Calculated properties

Hf3FeCo2 [P-3m1] by MACE-MPA-0 (machine-learned potential) -> formation energy per atom -0.4 eV per atom
SrGaTaS5 [C2/c] by LAK (remark: doubtful: it includes the strain energy of another functional's geometry) -> formation energy per atom -1.4 eV per atom
Ca3Re2O7 [I4/mmm] by OFR2 -> formation energy per atom -2.2 eV per atom
HfSe [Cmcm] by AM05 (remark: doubtful: it includes the strain energy of another functional's geometry) -> formation energy per atom -1.2 eV per atom
B5Al3PSb7 [Pmm2] by PET-OMAD-S (machine-learned potential) -> formation energy per atom 0.3 eV per atom
Na6FeS4 [P6_3mc] by PET-OMat-S (machine-learned potential) -> formation energy per atom -0.9 eV per atom
Ag2SiSe3 [P21/c] by MACE-MPA-0 (machine-learned potential) -> formation energy per atom -0.3 eV per atom
BaRh3Ge2 [P6/mmm] by HSE06 (remark: doubtful: it includes the strain energy of another functional's geometry) -> formation energy per atom -0.9 eV per atom
CsZnBiBr6 [P-31c] by PBEsol+D3(BJ) (remark: doubtful: it includes the strain energy of another functional's geometry) -> formation energy per atom -1.4 eV per atom
MgCdHg2Te4 [P3m1] by vdW-DF3-opt1 (remark: doubtful: it includes the strain energy of another functional's geometry) -> formation energy per atom -0.3 eV per atom
Ti4Fe [I4/m] by r2SCAN-L (remark: doubtful: it includes the strain energy of another functional's geometry) -> formation energy per atom -0.1 eV per atom
PbCdS2 [P4/mmm] by r2SCAN+SOC -> formation energy per atom -0.6 eV per atom
γ-yttrium pyrosilicate [P2_1/c] by vdW-DF-cx (remark: doubtful: it includes the strain energy of another functional's geometry) -> formation energy per atom -3.4 eV per atom
InGaAsSb [Pmmn] by N12 -> formation energy per atom 0.0 eV per atom
LiBi4Ta3O14 [C2/c] by WC (remark: doubtful: it includes the strain energy of another functional's geometry) -> formation energy per atom -2.2 eV per atom
TiZr5N5 [C2/m] by MS-B86bl (remark: doubtful: it includes the strain energy of another functional's geometry) -> formation energy per atom -1.5 eV per atom
Nb6GaGe [Pm-3] by r2SCAN -> formation energy per atom -0.3 eV per atom
SnPbSi6C4Ge4 [Amm2] by PET-OMAD-S (machine-learned potential) -> formation energy per atom 0.3 eV per atom
tantalum monocarbide [P6_3/mmc] by rev-vdW-DF2 -> formation energy per atom -0.5 eV per atom; vs lab value: TaC (phase not stated): formation enthalpy = -144.1 kJ/mol (single crystal, 298.15 K, extrapolated to x = 1 from TaC_x data, oxygen bomb calorimetry)
ordered ScSi0.25Ge0.75 [P-1], P-1-ordered, unlike-pair fraction 25% by PET-OMAD-S (machine-learned potential) -> formation energy per atom -0.9 eV per atom
SrFeAlSe4 [P4/nbm] by r2SCAN -> formation energy per atom -1.2 eV per atom
SbGaO2S [P4mm] by HSE06 -> formation energy per atom -1.2 eV per atom
MgTiRh4Zn2 [I-4m2] by HSE06 (remark: doubtful: it includes the strain energy of another functional's geometry) -> formation energy per atom -0.8 eV per atom
Cu4MnTe3Se [Cm] by PBEsol -> formation energy per atom -0.1 eV per atom